Computed values

Crystal	Space group	System	Theory	Result
InTe	P63/mmc	-	r2SCAN+rVV10	shear modulus G 26 GPa; Young's modulus of elasticity 66 GPa
Li3YAs2	P-3m1	-	DFT-r2SCAN	atomic volume 17 A^3/atom
aluminum monosulfide	R-3m, No. 166	-	optB86b-vdW	atomic volume 22 A^3/atom
ordered Sc0.5In0.5N	R-3m, No. 166	-	r2SCAN+rVV10	formation energy per atom -1.1 eV atom⁻¹
KCaCrO4F	P21/c, No. 14	-	DFT-r2SCAN	shear modulus G 14 GPa; Young's modulus of elasticity 38 GPa
In3SnO6	R3, No. 146	-	r2SCAN+rVV10	bulk modulus K 164 GPa
TlSbSe2	C2/c, No. 15	carriers: both	DFT-HSE06	smallest HSE06 direct gap between the first and second conduction bands near the band edge (up to 5 eV) 0.38 eV; HSE06 hole effective mass along the lightest direction 0.18 mₑ; HSE06 hole effective mass along the heaviest direction 7.79 mₑ; assured HSE06 hole DOS effective mass 1.47 mₑ; hole Fermi surface complexity factor (HSE06) 6.4; assured Nv*K* for holes (HSE06) 6.4
LuCo2Si2	I4/mmm, No. 139	-	DFT-r2SCAN	electrical resistivity due to phonon scattering at 300 K along the least resistive direction 7.77 μΩ-cm; ρ_max/ρ_min over crystal directions 2.06; phonon-limited resistivity at 77 K from the Ziman formula (r2SCAN) 1.42 μΩ-cm; temperature coefficient of the phonon-limited resistivity at 300 K in r2SCAN 0.398 % per K; Drude momentum relaxation time at T = 300 K calculated with r²SCAN 23.7 fs; r2SCAN plasma frequency 4.18 eV
InAlF4	Cc	(112) surface	DFT-r2SCAN	E_surf 0.4 J/m2
GePoO4	I41/a, No. 88	-	DFT-r2SCAN	bulk modulus K 189 GPa
antimony tetroxide	Pbcn, No. 60	-	r2SCAN+rVV10	transport spin polarization (negative if minority spins dominate) 0.00 %; RMS Fermi velocity vF,rms 4.69 10⁵ m/s; smallest principal plasma frequency 2.03 eV; ρλ figure of merit 31.2 10⁻¹⁶ Ω m²; (ρλ)_min (best transport axis) 17.9 10⁻¹⁶ Ω m²; resistivity–mean free path product along the least favorable axis 50.3 10⁻¹⁶ Ω m²
PbHfSiO5	P-1, No. 2	-	DFT-r2SCAN	ρ 7.71 g/cm3; formation energy ΔEcp relative to the most competing phases 23 meV/atom; cohesion energy 6.39 eV atom⁻¹